First-principles data

1. BiInNbTe5 (P1, No. 1): r2SCAN+rVV10 mass per unit volume 6.60 g/cm^3, energy above the lowest-energy combination of other phases 34 meV per atom, E_coh per atom 3.45 eV/atom
2. YFeSc2O6 (Pna21, No. 33): r2SCAN+U mass per unit volume 4.40 g/cm^3, energy above the lowest-energy combination of other phases 48 meV per atom
3. Nb2V10Au3Hg (Pmmm): DFT (PBEsol) mass per unit volume 10.50 g/cm^3, energy above the lowest-energy combination of other phases 100 meV per atom, density of states at the Fermi level 1.77 per eV per atom
4. BaLaO2 (C2/m, No. 12): r2SCAN meta-GGA mass per unit volume 5.85 g/cm^3, energy above the lowest-energy combination of other phases 102 meV per atom, E_coh per atom 5.81 eV/atom, density of states at the Fermi level 0.18 per eV per atom
5. Ba2AgAu6 (C2, No. 5): r2SCAN meta-GGA mass per unit volume 11.75 g/cm^3, energy above the lowest-energy combination of other phases 16 meV per atom, E_coh per atom 3.62 eV/atom, density of states at the Fermi level 0.30 per eV per atom
6. Ru2VO4F2 (C2/m, No. 12): r2SCAN+U mass per unit volume 5.94 g/cm^3, energy above the lowest-energy combination of other phases 180 meV per atom
7. InAlSe2 (I4/mcm, No. 140): optB86b-vdW mass per unit volume 4.89 g/cm^3, energy above the lowest-energy combination of other phases 18 meV per atom
8. Tl2SnGeTe4 (I-42m): r2SCAN meta-GGA mass per unit volume 6.83 g/cm^3, energy above the lowest-energy combination of other phases 33 meV per atom, E_coh per atom 2.78 eV/atom, density of states at the Fermi level 0.12 per eV per atom